With HSE06, we obtain for a nearest-neighbor F_O–C_O pair in monoclinic HfO2 an Eb (positive if bound) for C_O^{+3} + F_O^{+1} ⇌ (C_O-F_O)^{+4} of -0.53 eV, an Eb (positive if bound) for C_O^{+1} + F_O^{+1} ⇌ (C_O-F_O)^{+2} of 0.04 eV and an Eb (positive if bound) for C_O^{-2} + F_O^{+1} ⇌ (C_O-F_O)^{-1} of 0.75 eV.
Calculations on a nearest-neighbor v_Al–Zn_Al pair in α-Al2O3 with PBE0 (remark: Zn_Al–v_Al(0) can rearrange into a lower defect; Zn_Al–v_Al can rearrange into a lower defect; the host may rearrange around v_Al(+1); v_Al can rearrange into a lower defect) yield an Eb (positive if bound) for Zn_Al^{-1} + v_Al^{+1} ⇌ (Zn_Al-v_Al)^{0} of 0.62 eV.
Calculations on a nearest-neighbor Y_Zr–Mg_Hf pair in monoclinic ordered Hf0.5Zr0.5O2 [Pc, No. 7] (ordered alloy) with r2SCAN (remark: the host may rearrange around Mg_Hf(0)) yield an Eb (positive if bound) for Mg_Hf^{0} + Y_Zr^{-1} ⇌ (Mg_Hf-Y_Zr)^{-1} of 0.41 eV.
Calculations on a nearest-neighbor N_O–Hf_La pair in A-type La2O3 with PBE0 (remark: the host may rearrange around N_O(+2)) yield an Eb (positive if bound) for Hf_La^{+1} + N_O^{+2} ⇌ (Hf_La-N_O)^{+3} of 0.59 eV.
With HSE06, we obtain for N on O's site next to a vacancy of O in monoclinic ZrO2 [P21/c] an Eb (positive if bound) for EF = Ev + Eg/2 of 0.80 eV, an Eb (positive if bound) for n-type limit, EF = Ec of -0.10 eV and an Eb (positive if bound) for neutral pair from neutral constituents of 2.98 eV.
Calculations on a nearest-neighbor S_O–S_O pair in alpha-quartz SiO2 with r2SCAN yield an Eb (positive if bound) for S_O^{+1} + S_O^{+1} ⇌ (S_O-S_O)^{+2} of 0.60 eV, an Eb (positive if bound) for S_O^{0} + S_O^{+1} ⇌ (S_O-S_O)^{+1} of 0.75 eV and an Eb (positive if bound) for S_O^{0} + S_O^{0} ⇌ (S_O-S_O)^{0} of 0.05 eV.
With HSE06, we obtain for a nearest-neighbor Zn_In–Ga_In pair in bixbyite In2O3 (remark: the host may rearrange around Ga_In–Zn_In(+1); the host may rearrange around Zn_In(+1)) an Eb (positive if bound) for Ga_In^{0} + Zn_In^{+1} ⇌ (Ga_In-Zn_In)^{+1} of 0.11 eV.
Calculations on As on Si's site next to Mg on Si's site in 4H-SiC [P63mc] with HSE06 yield an Eb (positive if bound) for p-type limit, EF = Ev of -0.16 eV, an Eb (positive if bound) for EF = Ev + Eg/2 of 0.88 eV, an Eb (positive if bound) for n-type limit, EF = Ec of 0.88 eV and an Eb (positive if bound) for neutral pair from neutral constituents of 2.96 eV.
Calculations on a nearest-neighbor Li_i–Zn_Si pair in Si with r2SCAN yield an Eb (positive if bound) for Zn_Si^{-1} + Li_i^{+1} ⇌ (Zn_Si-Li_i)^{0} of 0.80 eV and an Eb (positive if bound) for Zn_Si^{-2} + Li_i^{+1} ⇌ (Zn_Si-Li_i)^{-1} of 1.12 eV.
Calculations on a nearest-neighbor Si_Ga–C_O pair in β-Ga2O3 [C2/m, No. 12] with r2SCAN yield an Eb (positive if bound) for C_O^{0} + Si_Ga^{+1} ⇌ (C_O-Si_Ga)^{+1} of -0.15 eV, an Eb (positive if bound) for C_O^{-1} + Si_Ga^{+1} ⇌ (C_O-Si_Ga)^{0} of 0.51 eV and an Eb (positive if bound) for C_O^{-2} + Si_Ga^{+1} ⇌ (C_O-Si_Ga)^{-1} of 0.90 eV.
Calculations on a nearest-neighbor N_O–Al_Ga pair in monoclinic ZnGaInO4 [P2/m, No. 10] (ordered alloy) with PBE0 (remark: Al_Ga–N_O(+4) has rearranged away from the named sites; Al_Ga–N_O(+4) may not be converged; N_O(+4) may not be converged) yield an Eb (positive if bound) for Al_Ga^{0} + N_O^{+4} ⇌ (Al_Ga-N_O)^{+4} of 0.01 eV.
Calculations on a nearest-neighbor Mn_Ga–B_Ga pair in GaN with HSE06 yield an Eb (positive if bound) for B_Ga^{0} + Mn_Ga^{+2} ⇌ (B_Ga-Mn_Ga)^{+2} of 0.41 eV, an Eb (positive if bound) for B_Ga^{0} + Mn_Ga^{+1} ⇌ (B_Ga-Mn_Ga)^{+1} of 0.22 eV, an Eb (positive if bound) for B_Ga^{0} + Mn_Ga^{0} ⇌ (B_Ga-Mn_Ga)^{0} of 0.21 eV and an Eb (positive if bound) for B_Ga^{0} + Mn_Ga^{-1} ⇌ (B_Ga-Mn_Ga)^{-1} of 0.16 eV.